First-principles data

Calculations on Ti$_{6}$Fe$_{7}$Zn$_{5}$ in P-3m1, no. 164 with r²SCAN yield a bulk modulus of 131 GPa.

Calculations on Co3Zn in Pm-3m with r²SCAN yield a bulk modulus of 170 GPa.

Calculations on Mn$_{5}$FeIr$_{2}$ in P4/mmm, no. 123 with r²SCAN yield a bulk modulus of 155 GPa.

Calculations on Be$_{4}$As$_{2}$Te in P4$_{2}$/nmc, no. 137 with r2SCAN+rVV10 yield a bulk modulus of 76 GPa.

With r²SCAN, we obtain for LiTa$_{12}$O$_{12}$ in Im-3m, no. 229 a bulk modulus of 274 GPa.

Calculations on MnFe$_{3}$In$_{2}$O$_{9}$ in Cmcm, no. 63 with r2SCAN+U+rVV10 yield a bulk modulus of 187 GPa.

With r2SCAN+rVV10, we obtain for Sr$_{3}$(BO$_{3}$)$_{2}$ in R-3c, no. 167 a bulk modulus of 86 GPa.

With r²SCAN, we obtain for Sr$_{2}$RhO$_{5}$ in Pnma, no. 62 a bulk modulus of 98 GPa.

With r²SCAN, we obtain for Ti$_{3}$BO in Cmcm, no. 63 a bulk modulus of 184 GPa.

With r2SCAN+U, we obtain for K2CoO3 in Cmcm a bulk modulus of 42 GPa.

Calculations on ordered Ge$_{0.5}$Si$_{0.5}$O$_{2}$ in I-4, no. 82 with r²SCAN yield a bulk modulus of 28 GPa.

With r²SCAN, we obtain for Pd$_{5}$Se in C2/m, no. 12 a bulk modulus of 157 GPa.